1. L21 Co₂FeSn(110) surface: RPBE (remark: on (110), next to Co and Fe) DFT-RPBE energy of side-by-side H₂ dissociation products -0.51 eV
2. La-Zn-Bi compound La₄Zn₃Bi₈ [I4̄2m], (101)-oriented surface: RPBE (remark: on (101), next to Bi, La and Zn) DFT-RPBE energy of side-by-side H₂ dissociation products 0.36 eV
3. lanthanum nickel phosphide (LaNi₂P₂) [I4/mmm], (103)-oriented surface: RPBE (remark: on (103), next to La, Ni and P) DFT-RPBE energy of side-by-side H₂ dissociation products 0.60 eV
4. magnesium platinum silicide (MgPtSi) [Pnma], (010)-oriented surface: RPBE (remark: on (010), next to Pt and Si) DFT-RPBE energy of side-by-side H₂ dissociation products -0.50 eV
5. scandium tin oxide (ScSnO) [P4/nmm], (001)-oriented surface: RPBE (remark: on the Sc side of (001), next to Sc) DFT-RPBE energy of side-by-side H₂ dissociation products -0.48 eV
6. Sc-In compound ScIn₂ [Cmmm], (131)-oriented surface: RPBE (remark: on (131), next to In and Sc) DFT-RPBE energy of side-by-side H₂ dissociation products -0.32 eV
7. Sc-Ni-Pb compound Sc₂Ni₂Pb [Cmmm], (010)-oriented surface: RPBE (remark: on the Sc side of (010), next to Ni and Sc) DFT-RPBE energy of side-by-side H₂ dissociation products -1.52 eV
8. YHgCd2 [Cmcm], (110) surface: RPBE (remark: on (110), next to Cd and Y) DFT-RPBE energy of side-by-side H₂ dissociation products 0.20 eV
9. B2 SrCd(110) surface: RPBE (remark: on (110), next to Cd and Sr) DFT-RPBE energy of side-by-side H₂ dissociation products -0.32 eV
10. chromium gallium nitride (Cr₃GaN) [P4̄m2], (100)-oriented surface: RPBE (remark: on the Cr2N side of (100), next to Cr) DFT-RPBE energy of side-by-side H₂ dissociation products -0.34 eV
11. Sr-Ga compound Sr₂Ga₃ [Cmcm], (010)-oriented surface: RPBE (remark: on (010), next to Ga and Sr) DFT-RPBE energy of side-by-side H₂ dissociation products -0.30 eV
12. Ir-Sn compound IrSn₂ [Fm3̄m], (111)-oriented surface: RPBE (remark: on (111), next to Ir) DFT-RPBE energy of side-by-side H₂ dissociation products 0.09 eV
13. Ni-Au-Al compound Ni₄AuAl₃ [P4/mmm], (112)-oriented surface: RPBE (remark: on (112), next to Al and Ni) DFT-RPBE energy of side-by-side H₂ dissociation products -0.68 eV
14. Cu₂CdSiTeS₃(010) surface [Cm]: RPBE (remark: on (010), next to Cd, Cu and S) DFT-RPBE energy of side-by-side H₂ dissociation products 0.43 eV
15. Fe-Co-Ga compound Fe₃CoGa [Cm], (100)-oriented surface: RPBE (remark: on the FeGa side of (100), next to Fe and Ga) DFT-RPBE energy of side-by-side H₂ dissociation products 0.00 eV
16. TiCo2B4 [Immm], (112) surface: RPBE (remark: on (112), next to B, Co and Ti) DFT-RPBE energy of side-by-side H₂ dissociation products -0.67 eV
17. iron cobalt boride (FeCo₃B₄) [Pm], (012)-oriented surface: RPBE (remark: on the FeCoB2 side of (012), next to B, Co and Fe) DFT-RPBE energy of side-by-side H₂ dissociation products -0.52 eV
18. aluminum boride (AlB₂) [P6/mmm], (0001)-oriented surface: RPBE (remark: on (0001), next to Al) DFT-RPBE energy of side-by-side H₂ dissociation products -1.03 eV
19. L11 PtCu [R-3m], (01-12) surface: RPBE (remark: on (01−12), next to Pt) DFT-RPBE energy of side-by-side H₂ dissociation products -0.94 eV
20. Dy-Hg-Tl compound Dy₃Hg₅Tl [P6₃/mcm], (101̄0)-oriented surface: RPBE (remark: on the DyHg2 side of (10−10), next to Dy and Hg) DFT-RPBE energy of side-by-side H₂ dissociation products -0.19 eV